Calculated properties

[r2SCAN] HfPdGa [P-62c]: highest phonon frequency = 235 cm-1, mean phonon frequency = 138 cm-1, Debye temperature of the mean phonon frequency = 264 K, widest phonon gap = 0 cm-1, zero point energy = 25.6 meV/atom, isochoric specific heat at 298 K = 0.203 J/(g K)
[r2SCAN] Mg2Mn3CrS8 [C2/m]: highest phonon frequency = 387 cm-1
[r2SCAN+rVV10] ordered Hg0.5Zn0.5Se [Pna2_1]: highest phonon frequency = 234 cm-1, highest longitudinal phonon frequency at gamma = 234 cm-1, mean phonon frequency = 128 cm-1, Debye temperature of the mean phonon frequency = 246 K, widest phonon gap = 12 cm-1, zero point energy = 23.9 meV/atom
[r2SCAN] K2CdAu4S4 [Ibam]: highest phonon frequency = 359 cm-1, highest longitudinal phonon frequency at gamma = 359 cm-1, mean phonon frequency = 148 cm-1, Debye temperature of the mean phonon frequency = 285 K, widest phonon gap = 58 cm-1, zero point energy = 27.6 meV/atom
[r2SCAN] KH3Cl4 [R-3c]: highest phonon frequency = 2319 cm-1, mean phonon frequency = 473 cm-1, Debye temperature of the mean phonon frequency = 908 K, widest phonon gap = 1423 cm-1, zero point energy = 88.0 meV/atom, isochoric specific heat at 298 K = 0.812 J/(g K)
[r2SCAN] Ba2SrBiO6 [P2_1/c] (remark: may be too low, without LO-TO splitting): highest phonon frequency = 602 cm-1
[r2SCAN+rVV10] caesium uranyl chloride (Cs2UO2Cl4) [C2/m]: highest phonon frequency = 938 cm-1, highest longitudinal phonon frequency at gamma = 938 cm-1, mean phonon frequency = 183 cm-1, Debye temperature of the mean phonon frequency = 350 K, widest phonon gap = 532 cm-1, zero point energy = 34.0 meV/atom
[r2SCAN] ErCuS2 [Pnma]: highest phonon frequency = 372 cm-1, highest longitudinal phonon frequency at gamma = 372 cm-1, mean phonon frequency = 177 cm-1, Debye temperature of the mean phonon frequency = 339 K, widest phonon gap = 44 cm-1, zero point energy = 32.9 meV/atom
[r2SCAN] BaLa3(BO3)4 [R32] (remark: has imaginary modes; may be too low, without LO-TO splitting): highest phonon frequency = 1276 cm-1
[r2SCAN] 4H-aluminium nitride: highest phonon frequency = 917 cm-1, highest longitudinal phonon frequency at gamma = 917 cm-1, mean phonon frequency = 532 cm-1, Debye temperature of the mean phonon frequency = 1021 K, widest phonon gap = 35 cm-1, zero point energy = 99.0 meV/atom; vs experimental value: AlN (hexagonal, P63mc): zone-centre LO phonon 912 cm⁻¹ (single crystal, E1, infrared spectroscopy), Debye temperature 950 K (from elastic constants, from polycrystalline elastic constants)
[r2SCAN+U] Ba3MnSn2O9 [P-3m1]: highest phonon frequency = 757 cm-1, highest longitudinal phonon frequency at gamma = 756 cm-1, mean phonon frequency = 298 cm-1, Debye temperature of the mean phonon frequency = 571 K, widest phonon gap = 52 cm-1, zero point energy = 55.4 meV/atom
[r2SCAN+U] CrCl2 [Pnnm]: highest phonon frequency = 357 cm-1, highest longitudinal phonon frequency at gamma = 357 cm-1, mean phonon frequency = 176 cm-1, Debye temperature of the mean phonon frequency = 338 K, widest phonon gap = 29 cm-1, zero point energy = 32.8 meV/atom
[r2SCAN] NaEuCu2F8 [I422]: highest phonon frequency = 562 cm-1, highest longitudinal phonon frequency at gamma = 562 cm-1, mean phonon frequency = 255 cm-1, Debye temperature of the mean phonon frequency = 488 K, widest phonon gap = 44 cm-1, zero point energy = 47.4 meV/atom
[r2SCAN] CuAl2Cr3Se8 [R3m]: highest phonon frequency = 374 cm-1, highest longitudinal phonon frequency at gamma = 370 cm-1, mean phonon frequency = 189 cm-1, Debye temperature of the mean phonon frequency = 363 K, widest phonon gap = 13 cm-1, zero point energy = 35.2 meV/atom
[r2SCAN] YAlTiO5 [Pbam]: highest phonon frequency = 909 cm-1, mean phonon frequency = 413 cm-1, Debye temperature of the mean phonon frequency = 793 K, widest phonon gap = 0 cm-1, zero point energy = 76.8 meV/atom, isochoric specific heat at 298 K = 0.585 J/(g K)
[r2SCAN] elemental silicon (Si) [C2/m]: highest phonon frequency = 542 cm-1, mean phonon frequency = 331 cm-1, Debye temperature of the mean phonon frequency = 635 K, widest phonon gap = 0 cm-1, zero point energy = 61.6 meV/atom, isochoric specific heat at 298 K = 0.705 J/(g K); vs experimental value: Si (phase not stated): Debye temperature 645 K (low-temperature value)